Computed values

We ran DFT (PBE) on Ga2AlAs3 [P2] and found that its cell parameter a is 5.763 Å, its b is 5.760 Å and its unit-cell parameter c is 9.089 Å.

We ran HSE06@PBE on a thin film exposing the (100) face of GaAl<sub>2</sub>As<sub>3</sub> (thickness ≈ 8 Å, indexed as {110} in the underlying cubic cell) and found that its electron affinity (EA) is 3.81 eV.

When the MoSi2-type CuZr<sub>2</sub>(001) surface (16.6 Å thick film) is calculated with DFT (LDA) (remark: doubtful: it includes the strain energy of another functional's geometry), the specific surface energy is 2.41 J m⁻².

When ordered GaSb<sub>0.25</sub>As<sub>0.75</sub> [#215] is calculated with PET-OMat-S (machine-learned potential), the volume per atom is 25.4 Å³/atom.

When a thin film exposing the (11-20) face of Sr<sub>2</sub>NF (parent-cubic {110} orientation, thickness of about 8 Å, with replacement of the outermost fluorine by bromine) is calculated with DFT (PBE), the calculated band gap is 0.75 eV.

When the (100) surface of Ni2GeSi [Pmn21] (10.2 Å film) is calculated with DFT (PBE), the specific surface energy is 1.59 J m⁻².

We ran DFT (PBEsol) on the Sr<sub>3</sub>Fe<sub>2</sub>O<sub>5</sub>(010) surface [#71] (5.7 Å thick film) and found that its mean distance to the closest neighbouring atom is 2.067 Å, its extent of the slab's atomic coordinates along the surface normal is 4.127 Å and its closest atom–atom distance is 1.840 Å.

When a sheet of SiAs is calculated with HSE06@PBE, the electron affinity (EA) is 3.43 eV.